Computed values

crystal  symmetry  case  method  remark  result
ZnSe  -  point defect Se_Zn, net magnetization 0 μB (q = +2), 1 μB (q = +1)  HSE06  -  transition level above valence band (+2/+1) 0.22 eV; transition level below conduction band (+2/+1) 2.21 eV
a-Ga-Zn-O (cation ratio Ga:Zn = 2:1)  -  O atom (bonded to 2 Ga and 1 Zn; 3.44 Å from the defect) at an O vacancy (charge +2; the missing O was bonded to 2 Ga and 1 Zn; nearest metals Zn at 2.4 Å, Ga at 2.5 Å, Ga at 2.8 Å, Ga at 2.9 Å and Zn at 3.3 Å)  HSE06 on r²SCAN geometries  such values missed their lab check; a learned potential made the glass  quadrupole coupling C_Q of ¹⁷O -4.11 MHz
MgO  Fm-3m  N on O's site, net spin 1 μB at charge +2 and 2 μB at charge +1  HISS  one charge is never the lowest (negative U); a lower electronic state was found; from an extrapolated curve; such values missed their lab check  relaxation energy (charge +2, from the geometry of charge +1) 2.47 eV
Hf2Si2O5N2 in the amorphous state  -  reaction Si-N + HCl → Si-Cl + H-N of one molecule with one Si-N bond, for one 1.75 Å bond between the attacked Si (bound to 2 O, 2 N) and the leaving N (bound to 3 Si, at 110° and 120° to the bond), selected for a low-energy transition state  r²SCAN on r²SCAN+rVV10 geometries  barely checked against measurements; a learned potential made the glass; other bonds change too; probably about 0.2 eV too low, to judge by coupled cluster on molecules; the search is unsure in glasses with a metal; the attacked bond doesn't fully break; a higher saddle may lie on the way  transition-state energy (relative to the free gas and the empty glass) 1.70 eV
Ru  Fm-3m  uniaxial strain ⊥ (110), zero transverse strain  r2SCAN  run without spin, though a magnetic state lies lower at the highest stress; past the first instability in r2SCAN  lowest phonon frequency (over a small supercell's wavevectors without the translations, negative if imaginary, at 6% tensile strain) -2.27 THz; lowest phonon frequency (over a small supercell's wavevectors without the translations, negative if imaginary, at 12% tensile strain) -4.23 THz; lowest phonon frequency (over a small supercell's wavevectors without the translations, negative if imaginary, at 18% tensile strain) -5.06 THz
W at the Σ3 (111)[1-10] symmetric tilt grain boundary (coherent twin) in fcc Rh  -  substituting for Rh, 5.33 solute atoms per nm²  LAK + Landauer transport  the same calculation in r2SCAN missed its lab check on pure metals' clean boundaries; may not be converged  specific resistance added to the clean boundary's 0.278 fΩ m²; specific resistance 0.345 fΩ m²; mean electron reflection probability 43.5 %; Landauer conductance per area 1.260 ×10¹⁵ S/m²
SiMe3Cl adsorbed on hydroxylated monoclinic ZrO2(-111), with 2.3 terminal OH, 2.3 bridging OH and 2.3 H2O per nm²  -  0.75 intact molecules per nm²  rev-vdW-DF2//r²SCAN+rVV10  not checked against measurements; at best metastable, as a reacted form is lower in r2SCAN+rVV10  adsorption energy (negative if bound) -0.56 eV
quartz (SiO2)  P3221  nearest-neighbor N_O–Ga_Si pair, lowest-energy configuration for each charge state  r2SCAN  the supercell may bias an open shell's anisotropy; depends on the cell's size; not checked against measurements  lowest principal value of the elastic dipole (positive if it expands the crystal) (charge +1, Fermi level at the valence band top) -19.4 eV; middle principal value of the elastic dipole (positive if it expands the crystal) (charge +1, Fermi level at the valence band top) 7.0 eV; highest principal value of the elastic dipole (positive if it expands the crystal) (charge +1, Fermi level at the valence band top) 11.9 eV
gaseous Y(iPr-fmd)2  -  name: bis(N,N'-diisopropylformamidinato)yttrium  G0W0@ωB97X-D3(BJ)//ωB97X-D3(BJ)  not checked against measurements  binding energy of occupied level 25 (counted from the highest, with levels of like energy grouped) 24.8 eV; binding energy of occupied level 26 (counted from the highest, with levels of like energy grouped) 26.8 eV; binding energy of occupied level 27 (counted from the highest, with levels of like energy grouped) 28.5 eV; binding energy of occupied level 28 (counted from the highest, with levels of like energy grouped) 31.2 eV; binding energy of occupied level 29 (counted from the highest, with levels of like energy grouped) 31.6 eV
alpha-Al2O3  R-3c  nearest-neighbor Y_Al–F_O pair, lowest-energy configuration for each charge state  HSE06  its two charges lie on unlike sites or axes; not checked against measurements  transition level above the valence band top at a hydrostatic volume change of -1.5% (+1/-1) 7.067 eV; transition level above the valence band top at a hydrostatic volume change of +1.5% (+1/-1) 6.959 eV; transition level above the valence band top at +2% biaxial strain in the (001) plane (+1/-1) 6.657 eV; transition level above the valence band top at -1% strain under uniaxial stress along [100] in the most favourable orientation (+1/-1) 7.010 eV; transition level above the valence band top at +1% strain under uniaxial stress along [100] in the most favourable orientation (+1/-1) 6.936 eV
Pd2Si  P-62m  point defect Ca_Pd, lowest-energy inequivalent site, rich limits bounded by the elemental phases or spontaneous vacancy formation, competing compounds not considered  RPBE on r²SCAN geometries  not checked against measurements  solution energy (Pd-rich, Ca from bulk Ca) 0.08 eV; solution energy (Si-rich, Ca from bulk Ca) -0.92 eV
reaction in water in which H2O2, acting with the H3O⁺ cation, oxidizes the In–As bond of In(OH)2(H2O)-AsH2 (a molecular model of InAs)  -  3 further explicit waters, etchant at 1 mol/L, its parts already together, a second alternative to the lowest path found, multistep oxidation  PBE0-D3(BJ)/SMD//B3LYP-D4  this method missed its lab check; the metal has fewer neighbors than in many solids, so may react far more easily than its film; the metal may hold too few waters; ωB97M-V's barriers on metals are below measured ones  Gibbs energy barrier at 25 °C (largest rise from the reactants or any minimum reached first) 107.6 kJ/mol
single Ag adatom on Ag(111) under 1.5% biaxial tensile strain  -  -  r²SCAN+rVV10  -  distance to the nearest Ag atom (at the easiest hop's saddle) 2.65 Å; height above the clean surface's outermost atom (at the easiest hop's saddle) 2.06 Å; Bader charge (at the easiest hop's saddle) 0.00 e; magnitude of its Hirshfeld spin moment (at the easiest hop's saddle) 0.00 μB
the gas-phase dissociative ionization e⁻ + Fe(CO)3(OH2) → Fe(CO)2(OH2) + CO⁺ + 2 e⁻  -  -  CCSD(T)//ωB97X-D3(BJ)  not checked against measurements; some of this molecule's thresholds have a large triples correction; spin-contaminated  thermochemical threshold energy at 0 K 15.62 eV
Mo((CH3)3CN)2(N(CH3)2)2 adsorbed on Mo(321) precovered with 5.4 Si per nm²  -  1.67 nm² cell  r²SCAN+rVV10//rev-vdW-DF2  the same calculation in rev-vdW-DF2 missed its lab check on clean surfaces  adsorption energy (negative if bound) -3.35 eV
Ge  -  point defect Pt_Ge, at the measured lattice, charge +1, spin 1/2, about C3v symmetry, nucleus: Ge with 4 Ge at 2.45 Å, 8.05 Å from the atom with the most spin, mean of 3 alike  HSE06  sensitive to the k-mesh; rough, as it's sensitive to the k-mesh; the isotropic part lacks core polarization  principal ⁷³Ge hyperfine value (smallest in size) -6.41 MHz; principal ⁷³Ge hyperfine value (middle in size) -6.58 MHz; principal ⁷³Ge hyperfine value (largest in size) -7.37 MHz
HfSi2  Cmcm  free-standing (110) slab, 1.89 nm thick,, [001] transport at 300 K, 32-atomic-layer slab with two Si-terminated surfaces, each cleaved 0.38 Å above the underlying Si layer, from projections onto atom-centered spheres  r2SCAN  -  share of the ballistic conductance (layer 7 from the top, Si) 1.3 %; share of the ballistic conductance (layer 8 from the top, Si) 1.1 %; share of the ballistic conductance (layer 9 from the top, Si) 1.6 %; share of the ballistic conductance (layer 10 from the top, Hf) 4.3 %; share of the ballistic conductance (layer 11 from the top, Hf) 4.3 %; share of the ballistic conductance (layer 12 from the top, Si) 0.9 %
gas-phase protolysis Rh(C2H4)2(acac) + N2H4 → Rh(NH2NH)(C2H4)2 + Hacac  -  Hacac: acetylacetone (enol), acac: acetylacetonate  r²SCAN-D4//ωB97X-D3(BJ)  the same calculation in ωB97M-V missed its lab check on activation energies; the saddle lies below the separated products; a lower saddle may exist  activation enthalpy at 298 K (from separated reactants, singlet path) 77.3 kJ/mol
W2C  P-31m  point defect Pt_W, rich limits from the elemental reference phases or the onset of spontaneous vacancy formation, neglecting secondary compound phases  optB86b-vdW on r²SCAN geometries  not checked against measurements  solution energy (W-rich, Pt from bulk Pt) 1.37 eV; solution energy (C-rich, Pt from bulk Pt) 1.29 eV
amorphous In-Ga-Zn oxide (In:Ga:Zn = 2:1:3)  -  O atom (of a hydroxyl; neighbours Zn at 1.89 Å (which has 4 O), Zn at 2.04 Å (5 O), In at 2.30 Å (6 O); H at 0.970 Å; 0.97 Å from the defect) at interstitial H (charge +1; as a hydroxyl; nearest metals Zn at 2.3 Å, Zn at 2.4 Å, Ga at 2.5 Å, In at 2.9 Å and In at 2.9 Å), 1 eV broadening, energy scale calibrated to ZnO's measured peak  r²SCAN with half a core hole  such values missed their lab check; a learned potential made the glass  onset of the O K-edge absorption (where the cross-section reaches 0.25 Mb) 534.34 eV; centroid of the O K-edge absorption (over 528 to 548 eV) 540.42 eV; peak energy of the O K-edge absorption (1st of 4 peaks) 536.5 eV; peak energy of the O K-edge absorption (2nd of 4 peaks) 539.5 eV; peak energy of the O K-edge absorption (3rd of 4 peaks) 542.1 eV; peak energy of the O K-edge absorption (4th of 4 peaks) 545.3 eV
SiO2 on Si0.75Ge0.25(001) strained to the silicon lattice  -  Si dangling bond (backed by two Si and one Ge, a centre of the Pb family) with added F near the interface, z = 0.9 Å into Si0.75Ge0.25, with z = 0 at interface 1  HSE06  one site in one model; the site was built around H, so may be tight; a lower structure may be missing; not checked against measurements  binding energy (positive if bound) relative to interstitial F 8.4 Å into the Si0.75Ge0.25 (Fermi level at the VBM of Si0.75Ge0.25) 2.60 eV; binding energy (positive if bound) relative to interstitial F 8.4 Å into the Si0.75Ge0.25 (Fermi level at mid-gap of Si0.75Ge0.25) 3.06 eV; binding energy (positive if bound) relative to interstitial F 8.4 Å into the Si0.75Ge0.25 (Fermi level at the CBM of Si0.75Ge0.25) 2.47 eV
initially bare α-MoO3(010), after adsorbing 3.1 HBr per nm²  -  1.29 nm² cell  r²SCAN+rVV10  a rebuilt layer, which a real surface needn't reach; the slab may be too thin  mean Bader charge before the modification (surface O bonded to 1 H of the added atoms) -1.13 e; mean Bader charge after the modification (surface O bonded to 1 H of the added atoms) -1.22 e; mean length of the intact back bonds to Mo before the modification (surface O bonded to 1 H of the added atoms) 1.939 Å; mean length of the intact back bonds to Mo after the modification (surface O bonded to 1 H of the added atoms) 1.981 Å
wurtzite AlN with Hf on 6.25% of the cation sites and compensating vacancies on 2.08% of the cation sites  -  (0001) film at +3% biaxial strain, one quasi-random Al44Hf3N48 cell, lowest unconstrained path found for polarization reversal in 48 formula units  r²SCAN+rVV10  not checked against measurements  switching barrier 66.3 meV per formula unit
gaseous Ti(OMe)4(NHMe2)⁺  -  doublet, in loosely held pieces, cation of: (dimethylamine)tetramethoxotitanium  ωB97X-D3(BJ)  DFT may falsely share the charge between the ion's pieces  zero-point energy 7.071 eV
an intermediate of the gas-phase ligand exchange Hf(N(CH3)2)4 + AlCl3 → Hf(N(CH3)2)3Cl + Al(N(CH3)2)Cl2  -  singlet, with both the old and the new bonds  r²SCAN-D4//ωB97X-D3(BJ)  not checked against measurements  enthalpy at 298 K relative to the separated reactants -207.6 kJ/mol
breakdown of surface-bound Al(CH3)3 to adsorbed Al(CH3)2 and CH3 fragments on Al-terminated θ-CuAl2(001) precovered with 6.8 × 10¹⁴ I atoms/cm²  -  surface cell area 1.46 nm²  RPBE//rev-vdW-DF2  the surface itself rearranges; the layer rearranges into a higher form than its reference, and a lower one may exist; only an estimate, as no saddle converged  reverse activation barrier from the separately adsorbed products 0.79 eV
Ga dissolved interstitially in a-SiCN:H with 21% H  -  total charge +1, EF halfway between the band edges, sample mean over cells with the metal at each cell's lowest-energy site  r²SCAN+rVV10 on r²SCAN geometries  not checked against measurements; the glass is a bond-switching model; the guest binds to a flaw of the glass in some cells; the glass settled further in some cells  solution energy (against bulk Ga) 0.00 eV
α-quartz GeO2  P3121  F on O's site next to F on O's site, in its lowest form at each charge  HSE06  not checked against measurements  change in formation energy at a hydrostatic volume change of -1.5% (charge 0) 22 meV; change in formation energy at a hydrostatic volume change of +1.5% (charge 0) -22 meV; change in formation energy at -2% biaxial strain in the (001) plane (charge 0) 91 meV; change in formation energy at +2% biaxial strain in the (001) plane (charge 0) -82 meV; change in formation energy at -1% strain under uniaxial stress along [100] in the most favourable orientation (charge 0) -2 meV; change in formation energy at +1% strain under uniaxial stress along [100] in the most favourable orientation (charge 0) -28 meV
GaMe3 adsorbed on AlN(0001), with three F for every four top Al atoms  -  1.00 intact molecules per nm²  ωB97M-V//r²SCAN+rVV10  not checked against measurements; the slab has an unscreened polarization field; at best metastable, as a reacted form is lower in r2SCAN+rVV10; a bond of the surface opens  adsorption energy (negative if bound) -2.14 eV
amorphous GeS2  -  one NH3 molecule  rev-vdW-DF2 on r²SCAN+rVV10 geometries  not checked against measurements; a learned potential made the glass; in some cells one of the path's saddles is unconfirmed, so the barrier may be too low, or a lower path may be missing, or the barrier is only a lower bound for its path, or the top is approximate, as no saddle converged  barrier to permeation (highest point of the easiest path through the glass, relative to the free gas, median over 5 cells) 0.00 eV; barrier to diffusion (highest point of the easiest path through the glass, relative to the lowest site, median over 5 cells) 0.90 eV
Si0.5Ge0.5(100)-(2×1), with one H on each dimer atom  -  etch step (*GeH)(*Si)2SiH + H(g) → (*GeH)(*Si)SiH2 + *Si• (H• breaking the Si-Si back bond), at a site with one Si that starts bonded to H at 1.49, Si at 2.35, Si at 2.36 and Ge at 2.46 Å, whose 2.36 Å bond breaks, 1.22 nm² cell  r²SCAN+rVV10  not checked against measurements; one random arrangement of the alloy  reaction energy (from the separated reactants to the product) -1.02 eV
MgZn7Se8  F-43m  point defect Rh_Mg, ordered alloy  r²SCAN with HSE06 band edges  -  lowest stable charge -1 e